Calculated properties

Si(111) with one H on every top Si atom and 3.5 per nm² of further H added, recoil ejection of H from the surface, outermost H coordinated to 1 Si of the surface, one run after a 4.112 eV kick straight out along the normal, lateral cell area 1.15 nm², 0 K; r²SCAN molecular dynamics; ΔE<sub>pot</sub>(t = 1.98 fs) 0.81 eV; ΔE<sub>pot</sub>(t = 4.35 fs) 2.10 eV; ΔE<sub>pot</sub>(t = 7.54 fs) 2.99 eV; ΔE<sub>pot</sub>(t = 11.76 fs) 3.39 eV; ΔE<sub>pot</sub>(t = 18.93 fs) 3.65 eV
pristine Cu(111) after an uptake of 9.1 H atoms nm⁻², recoil ejection of CuH from the surface, CuH kicked as a unit along the outward surface normal, shared ligands included, bound by 9 Cu-Cu, 1 Cu-H and 2 H-Cu bonds, Cu 0.93 Å below the topmost atom, 0.66 nm² supercell, T = 0 K, one 5.359 eV recoil trajectory; r²SCAN molecular dynamics; ΔE<sub>pot</sub>(t = 13.99 fs) 0.30 eV; ΔE<sub>pot</sub>(t = 27.11 fs) 0.79 eV; ΔE<sub>pot</sub>(t = 40.23 fs) 1.44 eV; ΔE<sub>pot</sub>(t = 55.63 fs) 2.32 eV; ΔE<sub>pot</sub>(t = 75.43 fs) 3.41 eV; ΔE<sub>pot</sub>(t = 99.63 fs) 4.33 eV
Ru(0001), with a quarter layer of O in hcp hollows (2×2), recoil ejection of O from the surface, one trajectory with 6.322 eV imparted along the outward normal to the topmost atom, O, held to the surface by 3 O-Ru bonds, 1.01 nm² surface cell at 0 K; r²SCAN molecular dynamics; ΔE<sub>pot</sub>(t = 6.41 fs) 1.45 eV; ΔE<sub>pot</sub>(t = 14.41 fs) 3.81 eV; ΔE<sub>pot</sub>(t = 26.23 fs) 5.03 eV; ΔE<sub>pot</sub>(t = 39.73 fs) 5.47 eV; ΔE<sub>pot</sub>(t = 60.73 fs) 5.74 eV
pristine Al(110) after an uptake of 4.4 Cl atoms nm⁻², recoil ejection of Al from the surface, 0 K, 0.90 nm² cell, one trajectory: Al kicked outward along the normal with 10.26 eV, 7 Al-Al and 2 Al-Cl bonds to the surface, 2.12 Å below the topmost atom; r²SCAN molecular dynamics; ΔE<sub>pot</sub>(t = 6.36 fs) 0.83 eV; ΔE<sub>pot</sub>(t = 13.4 fs) 3.53 eV; ΔE<sub>pot</sub>(t = 21.08 fs) 4.37 eV; ΔE<sub>pot</sub>(t = 34.41 fs) 2.92 eV; ΔE<sub>pot</sub>(t = 50.57 fs) 3.71 eV; ΔE<sub>pot</sub>(t = 68.32 fs) 4.87 eV
fluorinated α-phase Al<sub>2</sub>O<sub>3</sub>(1-102), 8.2 terminal and 8.2 bridging fluorine atoms per square nanometre, recoil ejection of AlF3 from the surface, E<sub>kick</sub> = 9.952 eV away from the surface along its normal, on AlF<sub>3</sub> as a whole incl. bridging ligands, single run, 3 Al-O and 4 F-Al anchoring bonds, Al 1.57 Å below the topmost atom, 1.22 nm² cell, 0 K; r²SCAN molecular dynamics (remark: may be off, as the trajectory didn't conserve energy well); ΔE<sub>pot</sub>(t = 159.21 fs) 6.56 eV; ΔE<sub>pot</sub>(t = 201.02 fs) 6.48 eV; ΔE<sub>pot</sub>(t = 248.85 fs) 5.95 eV
bare In0.5Ga0.5As(110), recoil ejection of In from the surface, kick along the outward normal to the In atom, which has 3 In-As bonds to the surface and lies 0.71 Å below the highest atom, 1.46 nm² cell at 0 K, one trajectory after a recoil of 6.059 eV; r²SCAN molecular dynamics; ΔE<sub>pot</sub>(t = 16.68 fs) 0.53 eV; ΔE<sub>pot</sub>(t = 35.16 fs) 1.45 eV; ΔE<sub>pot</sub>(t = 52.34 fs) 2.12 eV; ΔE<sub>pot</sub>(t = 74.9 fs) 2.48 eV; ΔE<sub>pot</sub>(t = 98.77 fs) 2.87 eV; ΔE<sub>pot</sub>(t = 119.97 fs) 3.28 eV
initially bare amorphous HfO2, then modified (added HCl: 2.5 per nm²), recoil ejection of Hf from the surface, kick along the outward normal to the Hf atom, which has 5 Hf-O and 2 Hf-Cl bonds to the surface and lies 1.56 Å below the highest atom, 1.19 nm² cell at 0 K, one trajectory after a recoil of 19.06 eV; r²SCAN molecular dynamics (remark: may be off, as the trajectory didn't conserve energy well; a learned potential made the glass); ΔE<sub>pot</sub>(t = 11.8 fs) 1.43 eV; ΔE<sub>pot</sub>(t = 23.8 fs) 2.91 eV; ΔE<sub>pot</sub>(t = 37.3 fs) 4.66 eV; ΔE<sub>pot</sub>(t = 52.3 fs) 6.46 eV; ΔE<sub>pot</sub>(t = 70.3 fs) 9.28 eV; ΔE<sub>pot</sub>(t = 95.8 fs) 11.95 eV
free monolayer of h-BN, recoil ejection of N from the surface, kick along the outward normal to the N atom, which has 3 N-B bonds to the surface and is outermost, 4.06 nm² cell at 0 K, one trajectory after a recoil of 20.66 eV; r²SCAN molecular dynamics; ΔE<sub>pot</sub>(t = 3.23 fs) 1.37 eV; ΔE<sub>pot</sub>(t = 6.7 fs) 5.18 eV; ΔE<sub>pot</sub>(t = 10.05 fs) 8.46 eV; ΔE<sub>pot</sub>(t = 15.08 fs) 11.55 eV; ΔE<sub>pot</sub>(t = 21.88 fs) 15.03 eV; ΔE<sub>pot</sub>(t = 29.51 fs) 16.63 eV
diamond(111), with one H on each top C atom, recoil ejection of C from the surface, surface-normal outward recoil, E<sub>r</sub> = 25.55 eV, C with 4 C-C bonds to the surface, 1.59 Å below the topmost atom, lateral cell 0.88 nm², 0 K, one trajectory; r²SCAN molecular dynamics; ΔE<sub>pot</sub>(t = 39.54 fs) 20.42 eV; ΔE<sub>pot</sub>(t = 51.78 fs) 19.09 eV; ΔE<sub>pot</sub>(t = 63.2 fs) 18.16 eV
pristine (100) facet of MgO, recoil ejection of Mg from the surface, 16.2 eV recoil of an Mg lying 0.04 Å below the topmost atom (5 Mg-O bonds to the surface) at 25° to the outward normal, random open azimuth, 1.41 nm² supercell, 0 K, one trajectory; r²SCAN molecular dynamics; ΔE<sub>pot</sub>(t = 49.93 fs) 11.08 eV; ΔE<sub>pot</sub>(t = 64.07 fs) 12.01 eV; ΔE<sub>pot</sub>(t = 80.22 fs) 12.92 eV; ΔE<sub>pot</sub>(t = 102.54 fs) 12.93 eV
α-cristobalite SiO2(101) with 4.9 F per nm², then modified (O replaced by 2 F: 3.7 per nm²), recoil ejection of OSiF3 from the surface, kick along the outward normal to the group OSiF3 as a whole, which has 1 O-Si bond to the surface and whose O lies 2.54 Å below the highest atom, 1.63 nm² cell at 0 K, one trajectory after a recoil of 13.1 eV; r²SCAN molecular dynamics; ΔE<sub>pot</sub>(t = 134.38 fs) 9.37 eV
W(110) loaded with 14.2 O per nm², starting from the bare surface, one impact of a neutral 15 eV Ar atom, impact along the surface normal, b = 1.43 Å relative to O 1.2 Å above the top and b = 1.75 Å relative to O 1.2 Å above the top, slab at 0 K, depths from the host's highest atom, sign negative above it; r²SCAN molecular dynamics (remark: one trajectory, not a mean); ΔE<sub>pot</sub>(t = 278.5 fs) 4.67 eV
pristine (100) facet of TiN, one impact of a neutral 25 eV H atom, at normal incidence onto a 0 K slab, trajectory passing 1.08 Å from N at the top and 1.12 Å from Ti 0.2 Å lower, depths measured from the host's highest atom, positive downward, negative above; r²SCAN molecular dynamics (remark: the total energy wasn't well conserved; one trajectory, not a mean; leaves out the loss to the electrons, which may be larger); ΔE<sub>pot</sub>(t = 5.7 fs) 1.52 eV; ΔE<sub>pot</sub>(t = 6.8 fs) 9.50 eV; ΔE<sub>pot</sub>(t = 19.5 fs) 6.83 eV; ΔE<sub>pot</sub>(t = 25.6 fs) 19.35 eV; ΔE<sub>pot</sub>(t = 33.3 fs) 6.04 eV; ΔE<sub>pot</sub>(t = 49.1 fs) 11.46 eV
F-modified a-InGaZnO<sub>4</sub> (O → 2 F, 0.9 per nm²), initially bare, recoil ejection of InF from the surface, kick along the outward normal to the group InF as a whole with ligands that it shared with its neighbours, which has 3 In-O and 1 F-Ga bonds to the surface and whose In lies 1.10 Å below the highest atom, 1.16 nm² cell at 0 K, one trajectory after a recoil of 13.1 eV; r²SCAN molecular dynamics (remark: a learned potential made the glass); ΔE<sub>pot</sub>(t = 132.43 fs) 9.82 eV; ΔE<sub>pot</sub>(t = 174.42 fs) 10.09 eV
p(2×1)-O/Mo(110) with O at 0.5 ML in 3-fold hollow sites, one impact of a neutral 50 eV Ar atom, 75° from the surface normal, b = 1.77 Å from O (1.1 Å above the top) and b = 0.94 Å from O (1.1 Å above the top), T<sub>slab</sub> = 0 K, depth below the uppermost host atom, negative above; r²SCAN molecular dynamics (remark: one trajectory, not a mean); ΔE<sub>pot</sub>(t = 153.8 fs) 3.46 eV; ΔE<sub>pot</sub>(t = 196.4 fs) 2.21 eV
slab of Si<sub>0.5</sub>Ge<sub>0.5</sub>(100)-(2×1) with one Cl at each end of every surface dimer, one impact of a neutral 25 eV Kr atom, incident at 0° to the surface normal, trajectory 0.53 Å from Cl (height 2.0 Å above the top) and 1.22 Å from a top-level Ge, 0 K slab, depth zero at the host's highest atom and increasing inward; r²SCAN molecular dynamics (remark: one trajectory, not a mean); ΔE<sub>pot</sub>(t = 565 fs) 11.97 eV
bare anatase TiO2(101), recoil ejection of O from the surface, one trajectory with 9.947 eV imparted along the outward normal to the topmost atom, O, held to the surface by 2 O-Ti bonds, 1.16 nm² surface cell at 0 K; r²SCAN molecular dynamics; ΔE<sub>pot</sub>(t = 5.09 fs) 2.04 eV; ΔE<sub>pot</sub>(t = 11.2 fs) 5.01 eV; ΔE<sub>pot</sub>(t = 18.98 fs) 6.40 eV; ΔE<sub>pot</sub>(t = 26.69 fs) 7.11 eV; ΔE<sub>pot</sub>(t = 37.64 fs) 7.69 eV; ΔE<sub>pot</sub>(t = 52.86 fs) 8.10 eV
ML WS<sub>2</sub>, one impact of a neutral 5 eV Cl atom, at normal incidence onto a 0 K slab, trajectory passing 0.49 Å from S at the top and 1.42 Å from W 1.6 Å lower, depths measured from the host's highest atom, positive downward, negative above; r²SCAN molecular dynamics (remark: one trajectory, not a mean); ΔE<sub>pot</sub>(t = 95.9 fs) 1.37 eV; ΔE<sub>pot</sub>(t = 115 fs) 2.10 eV; ΔE<sub>pot</sub>(t = 135.1 fs) 2.17 eV; ΔE<sub>pot</sub>(t = 177 fs) 1.86 eV; ΔE<sub>pot</sub>(t = 387.5 fs) 2.17 eV
HF/Ge(100) at a coverage of 6.3 HF per nm² (starting from the clean p(2×2) buckled-dimer surface), recoil ejection of GeF2 from the surface, GeF<sub>2</sub> group with 2 Ge–Ge bonds to the solid and its Ge at 3.38 Å below the outermost atom, launched as a whole with 3.928 eV along the outward normal, 1.28 nm² surface cell, T = 0 K, single trajectory; r²SCAN molecular dynamics; ΔE<sub>pot</sub>(t = 391.3 fs) 2.82 eV; ΔE<sub>pot</sub>(t = 470.8 fs) 2.84 eV; ΔE<sub>pot</sub>(t = 557.8 fs) 2.90 eV
β-Si<sub>3</sub>N<sub>4</sub>(0001) with 6.0 F per nm² and 6.0 NH per nm², one impact of a neutral 50 eV Ar atom, θ = 0° from the surface normal, impact parameter b = 0.15 Å (H, height 0.7 Å) and 0.52 Å (N, depth 0.2 Å), T<sub>slab</sub> = 0 K, depth = 0 at the topmost host atom, negative above; r²SCAN molecular dynamics (remark: one trajectory, not a mean); ΔE<sub>pot</sub>(t = 253.4 fs) 13.42 eV; ΔE<sub>pot</sub>(t = 335 fs) 11.96 eV
ML WSe<sub>2</sub>, one impact of a neutral 25 eV Ar atom, at normal incidence onto a 0 K slab, trajectory passing 0.51 Å from Se at the top and 1.48 Å from W 1.7 Å lower, depths measured from the host's highest atom, positive downward, negative above; r²SCAN molecular dynamics (remark: one trajectory, not a mean); ΔE<sub>pot</sub>(t = 1.2 fs) -0.01 eV; ΔE<sub>pot</sub>(t = 7.1 fs) 0.08 eV; ΔE<sub>pot</sub>(t = 13 fs) 0.95 eV; ΔE<sub>pot</sub>(t = 19.3 fs) 5.70 eV; ΔE<sub>pot</sub>(t = 27.1 fs) 15.85 eV; ΔE<sub>pot</sub>(t = 28.8 fs) 14.78 eV